Computed values

With PBEsol, we obtain for the band of the C-H stretch of CH bonded to two C and three Mo (the lower in wavenumber of 2 such; one mode per cell) at the reacting site after the step Pt(MeCp)Me3 → Pt(MeCp)Me2* + Me* on Mo(110) with no preadsorbed species (1.1 nm² cell) (remark: other bonds also changed, which the equation doesn't show; the product may have lower forms) an average length of the stretching bonds of 1.119 Å.
With r²SCAN molecular dynamics, we obtain for one impact of a neutral 35 eV Ar atom on bare (100)-oriented TiN surface (incident along the normal, on a line that passes 1.08 Å from N at the top and 1.12 Å from Ti 0.2 Å below the top, slab at 0 K, depths below the host's highest atom, negative above it) (remark: one trajectory, not a mean) a total kinetic energy of the slab atoms after 220.6 fs of 11.28 eV and a total kinetic energy of the slab atoms after 428.4 fs of 7.58 eV.
With harmonic transition-state theory on r²SCAN+rVV10//rev-vdW-DF2, we obtain for the reaction TaCp(CO)2* → Ta(CO)2* + (Cp)* on N-terminated ε-TaN(10-11) (remark: the same calculation in rev-vdW-DF2 missed its lab check on barriers; a much lower path may exist) a log10(k_rev/s⁻¹) at 300 °C, per site at unit coverages of 2.0.
Calculations on gas-phase ligand exchange between BBr3 and SiCl(CH3)3 to form BBr2Cl and SiBr(CH3)3 with PBE0-D3(BJ)//ωB97X-D3(BJ) (remark: not checked against measurements) yield an enthalpy of reaction at 298 K of -8.2 kJ mol⁻¹.
Calculations on an O atom (bonded to 1 O at 1.30 Å and 2 Hf at 2.39 to 2.72 Å; bonded to the added O; 3.2 Å into the amorphous HfO2 from the interface) at interstitial O (charge +1; spin moment 1 μB; 4.2 Å into the amorphous HfO2 from the interface) in a stack of amorphous HfO2 on amorphous InGaZnO4 with HSE06 (remark: one small model of the interface; includes a wider rearrangement of the stack; atoms move off their sites) yield an O IAO charge (ground state) of -0.18 e.
Calculations on the reaction C6H6* → cyclo[CCHCHCHCHCH]* + H* on Si-terminated tetragonal WSi2(112) precovered with 14.5 Si per nm² (1.24 nm² cell) with harmonic transition-state theory on r²SCAN+rVV10//rev-vdW-DF2 (remark: the same calculation in rev-vdW-DF2 missed its lab check on clean surfaces' barriers; the surface itself rearranges; the layer rearranges into a lower form than its reference; the search may have missed a lower arrangement of the layer) yield a log10(k_rev/s⁻¹) at 300 °C, per site at unit coverages of -3.1.
With HSE06 on r²SCAN geometries, we obtain for Mn dopant on the Ge lattice site at the Shockley partial with 30° between its line and Burgers vector in Ge [Fd-3m] (Burgers vector 1/6⟨112⟩, line along ⟨110⟩, glide plane (111), core structure: glide set, with its core atoms paired along the line, one defect per 16.1 Å of line) (remark: not checked against measurements; an electronic state is unsure) a lowest-formation-energy charge state in the dislocation core, EF at midgap of -1 e, an equilibrium charge state q in the bulk for EF = E_VBM + Eg/2 of -2 e, a Fermi level above the bulk VBM at which the defect in the bulk changes between charge states +1 and 0 of 0.00 eV, a Fermi level above the bulk VBM at which the defect in the bulk changes between charge states 0 and -1 of 0.16 eV and a Fermi level above the bulk VBM at which the defect in the bulk changes between charge states -1 and -2 of 0.33 eV.
Calculations on the band of the O-H stretch of hydrogen-bonded OH bonded to two Hf (the lower in wavenumber of 2 such; one mode per cell) at the reacting site after the step O-HfCl3* + H2O → O-HfCl2(OH)* + HCl (earlier: HfCl4 binds at O-H and loses Cl as HCl) on a-HfO2 surface at a coverage of 6.7 OH/nm² (1.2 nm² cell) with rev-vdW-DF2 (remark: one small patch, and a learned potential made the glass; the product may have lower forms) yield an average length of the stretching bonds of 1.036 Å.
Calculations on an O atom (bonded to 2 In and 1 Ga; 3.83 Å from the defect) at an O vacancy holding one H (charge -1; as H on metal; the missing O was bonded to 1 In and 2 Ga; nearest metals Ga at 1.6 Å, In at 1.7 Å, Ga at 2.1 Å, In at 3.5 Å and In at 3.6 Å) in amorphous In-Ga-Zn oxide (In:Ga:Zn = 4:1:1) with r²SCAN (remark: not checked against measurements; a learned potential made the glass; it may ionize in a larger cell; metals trap two of the electrons, and in HSE06 such forms are almost never as stable as charge +1; without the cell's charged background, about 0.2 eV higher per unit of positive charge; with the core hole its sign may differ) yield an initial-state O 1s core-level shift (CLS) from the mean O binding energy in the defect-free film of -0.51 eV and an O 1s binding energy shift in the initial-state approximation, relative to the same atom without the defect of -0.18 eV.
Calculations on the ligand transfer F* + SnCl4 → Cl* + SnFCl3, which hands Cl to a top In atom (originally bonded to 3 O and 3 F) on F-covered bixbyite In2O3(111) with 3.4 F atoms per nm² (1.78 nm² cell) with transition-state theory on rev-vdW-DF2//r²SCAN+rVV10 (remark: r2SCAN+rVV10 missed its lab check on barriers; a higher saddle may lie on the way; the barrier may be largely the molecule's release from another site; the products lie above the transition state; the reagent may bind far more strongly at the surface's O) yield a log10 of the surface reaction rate constant in s⁻¹ at 150 °C, from the adsorbed state of -1.6, a log10 of the surface reaction rate constant in s⁻¹ at 250 °C, from the adsorbed state of 1.3 and a log10 of the surface reaction rate constant in s⁻¹ at 350 °C, from the adsorbed state of 3.3.
Calculations on a Si atom (bonded to 3 O at 1.61 to 1.63 Å and 1 Si at 2.46 Å; 1.5 Å from the defect's centre; 3.6 Å into the amorphous SiO2 from the interface at the C face (000-1) of 4H-SiC) at an O vacancy (charge 0; 2.3 Å into the amorphous SiO2 from the interface at the C face (000-1) of 4H-SiC) in a stack of SiO2/4H-SiC structure (polar faces) after nitridation with HSE06 ΔSCF (remark: atoms' shifts narrowly missed their lab check; one small model of the interface; the frozen core made Si's shifts 12% too large in test molecules) yield a Si 2p binding energy shift with respect to the same atom without the defect of -0.86 eV.
With PBEsol ΔSCF on r²SCAN+rVV10 geometries, we obtain for an F atom (bonded to Xe, and to Zr of the surface) of intact adsorbed XeF2 on hydroxylated monoclinic ZrO2(-111), with 4.5 bridging OH per nm² (coverage 0.75 per nm²) (remark: not checked against measurements; at best metastable, as a reacted form is lower; less sure, as electrons probably drifted into a level that the hole pulls down) a F 1s binding energy minus that of F bonded to Xe in gaseous XeF2 of -1.53 eV.